DFT results

* an extra Li atom in amorphous SnO2, charge +1, mean over cells: r²SCAN+rVV10 on r²SCAN geometries (remark: not checked against measurements; a learned potential made the glass; may be too low, as a lower state was found) migration energy barrier to a distance of 10 Å, referenced to the lowest site 1.83 eV
* interstitial Al atom in normal-density a-SiO<sub>2</sub> generated by bond switching, charge +1, mean over cells: DFT-r2SCAN (remark: not checked against measurements; the glass is a bond-switching model; a lower path may be missing) migration energy barrier to a distance of 10 Å, referenced to the lowest site 2.01 eV
* a-SiOₓ with x = 1.5 and one extra Mo atom, charge +1, mean over cells: HSE06 on r²SCAN geometries (remark: not checked against measurements; the glass is a bond-switching model; an electronic state is unsure; a saddle is unconfirmed) migration energy barrier to a distance of 10 Å, referenced to the lowest site 1.78 eV
* an extra Cd atom in hydrogenated amorphous silicon nitride (SiN:H) with 20% H, charge 0, mean over cells: HSE06 on r²SCAN geometries (remark: not checked against measurements; the glass is a bond-switching model; a lower path may be missing) migration energy barrier to a distance of 10 Å, referenced to the lowest site 2.69 eV